Task: estimate the DFT-r2SCAN result for La2AlGe6 (C2/m).
Answer: plasma frequency 2.88 eV, v_F,rms 5.32 ×10⁵ m/s, ρ_0λ product 33.8 ×10⁻¹⁶ Ω m², min. plasma freq. 1.93 eV, maximum Drude plasma frequency 3.52 eV and ρλ product along the best axis 23.0 ×10⁻¹⁶ Ω m²

Task: estimate the DFT-r2SCAN result for tetragonal CuNb3Pd2 (P4/mmm, No. 123).
Answer: plasma frequency 5.88 eV, v_F,rms 5.73 ×10⁵ m/s, ρ_0λ product 8.71 ×10⁻¹⁶ Ω m², min. plasma freq. 4.95 eV, maximum Drude plasma frequency 6.29 eV and ρλ product along the best axis 7.51 ×10⁻¹⁶ Ω m²

Task: estimate the DFT-r2SCAN result for hexagonal AlC2Mn4Zn (P-6m2, No. 187).
Answer: plasma frequency 2.36 eV, v_F,rms 2.63 ×10⁵ m/s, ρ_0λ product 26.0 ×10⁻¹⁶ Ω m², min. plasma freq. 2.19 eV, maximum Drude plasma frequency 2.68 eV and ρλ product along the best axis 22.7 ×10⁻¹⁶ Ω m²

Q: What does DFT-r2SCAN give for C38-type AlGeMn?
A: The plasma frequency is 3.58 eV, the v_F,rms is 4.85 ×10⁵ m/s, the ρ_0λ product is 20.0 ×10⁻¹⁶ Ω m², the min. plasma freq. is 3.54 eV, the maximum Drude plasma frequency is 3.65 eV and the ρλ product along the best axis is 18.8 ×10⁻¹⁶ Ω m².

Task: estimate the DFT-r2SCAN result for tetragonal Ga2Hf (I41/amd, No. 141).
Answer: plasma frequency 4.12 eV, v_F,rms 6.21 ×10⁵ m/s, ρ_0λ product 19.1 ×10⁻¹⁶ Ω m², min. plasma freq. 3.56 eV, maximum Drude plasma frequency 4.37 eV and ρλ product along the best axis 16.5 ×10⁻¹⁶ Ω m²

Task: estimate the r2SCAN+rVV10 result for monoclinic Ba2NRhZn (P21/m, No. 11).
Answer: plasma frequency 0.92 eV, v_F,rms 2.15 ×10⁵ m/s, ρ_0λ product 135 ×10⁻¹⁶ Ω m², min. plasma freq. 0.54 eV, maximum Drude plasma frequency 1.35 eV and ρλ product along the best axis 67.9 ×10⁻¹⁶ Ω m²

Q: What does DFT-r2SCAN give for HfTiPd (P4/nmm)?
A: The plasma frequency is 4.27 eV, the v_F,rms is 4.55 ×10⁵ m/s, the ρ_0λ product is 12.8 ×10⁻¹⁶ Ω m², the min. plasma freq. is 3.45 eV, the maximum Drude plasma frequency is 4.62 eV and the ρλ product along the best axis is 11.2 ×10⁻¹⁶ Ω m².

Task: estimate the r2SCAN+U+rVV10 result for trigonal Cl9Cs3Cu2Hg (P-3m1, No. 164).
Answer: plasma frequency 2.15 eV, v_F,rms 4.28 ×10⁵ m/s, ρ_0λ product 46.6 ×10⁻¹⁶ Ω m², min. plasma freq. 2.02 eV, maximum Drude plasma frequency 2.21 eV and ρλ product along the best axis 44.3 ×10⁻¹⁶ Ω m²

Task: estimate the DFT-r2SCAN result for monoclinic Cu5Ga2Zn2 (C2/m, No. 12).
Answer: plasma frequency 7.05 eV, v_F,rms 9.73 ×10⁵ m/s, ρ_0λ product 10.1 ×10⁻¹⁶ Ω m², min. plasma freq. 6.10 eV, maximum Drude plasma frequency 7.91 eV and ρλ product along the best axis 8.39 ×10⁻¹⁶ Ω m²

Q: What does DFT-r2SCAN give for Ca2Au3Al4Ge (P-4m2)?
A: The plasma frequency is 5.13 eV, the v_F,rms is 7.05 ×10⁵ m/s, the ρ_0λ product is 13.7 ×10⁻¹⁶ Ω m², the min. plasma freq. is 3.44 eV, the maximum Drude plasma frequency is 5.80 eV and the ρλ product along the best axis is 10.9 ×10⁻¹⁶ Ω m².

Task: estimate the DFT-r2SCAN result for ScRhCuSn (F-43m).
Answer: plasma frequency 4.59 eV, v_F,rms 5.23 ×10⁵ m/s and ρ_0λ product 12.6 ×10⁻¹⁶ Ω m²

Q: What does DFT-r2SCAN give for monoclinic Ag2Au2Ge (C2/m, No. 12)?
A: The plasma frequency is 5.08 eV, the v_F,rms is 8.28 ×10⁵ m/s, the ρ_0λ product is 16.6 ×10⁻¹⁶ Ω m², the min. plasma freq. is 4.91 eV, the maximum Drude plasma frequency is 5.19 eV and the ρλ product along the best axis is 16.1 ×10⁻¹⁶ Ω m².